crystal & case & theory & remark & ⁶⁷Zn quadrupolar coupling constant C_Q [MHz] \\
\hline
amorphous InGaZnO4 of low density (5.24 g/cm³) & Zn atom (bonded to 4 O; 3.14 Å from the defect) at interstitial H (charge -1; as H on metal; nearest metals Zn at 1.6 Å, Zn at 1.7 Å, Ga at 3.0 Å, In at 3.1 Å and Zn at 3.1 Å) & HSE06 on r2SCAN geometries & such values missed their lab check; a learned potential made the glass; usually not the lowest form at this charge; includes a lasting rearrangement of the glass & -17.1 \\